{"compound": "(1̄11) face of monoclinic-phase HfO₂ hydroxylated to 2.3 terminal and 2.3 bridging OH nm⁻² with 2.3 coadsorbed H₂O nm⁻²", "system": "surface O atom (bonded to 2 Hf, and to Si of the adsorbate; 1.2 Å below the adsorbate-free surface's top heavy atom) beside reacted Si2Cl6 (split into Cl4Si2 (on O) and 2 × Cl (on Hf)), coverage 0.76 × 10¹⁴ cm⁻²", "method": "r²SCAN+rVV10", "remark": "other products may be lower", "length of the shortest oxygen–hafnium bond [Å]": 2.23, "length of the longest oxygen–hafnium bond [Å]": 2.43, "O–Si bond length to the adsorbate [Å]": 1.66}